DFT results

r²SCAN+rVV10 gives an isolated Cu adatom on the clean p(2×2) buckled-dimer Si(100) surface a distance to the closest Si atom at the transition state for the easiest surface hop of 2.25 angstrom, an elevation above the unadsorbed surface's outermost atom at the activated state of the easiest hop of 1.34 angstrom, a Bader charge at the transition state for the most favourable hop of -0.05 e and a magnitude of the Hirshfeld atomic spin population N↑ − N↓ of the adatom at the easiest hop's saddle point of 0.19 μB. r²SCAN+rVV10 predicts that a single Cl atom adsorbed on clean orthorhombic NiSi(010) (Pnma axes, b shortest) (remark: probably depends on the cell's size; the thin slab distorts; the surface is metastable, as it has a lower form) has a shortest distance to an Si atom at the most stable adsorption site of 2.09 angstrom, a vertical distance above the outermost atom of the clean surface, at the minimum-energy site of 2.05 angstrom, a Bader charge at the preferred adsorption site of -0.78 e and an abs(μ_spin) on the adatom (Hirshfeld, lowest site) of 0.00 μB.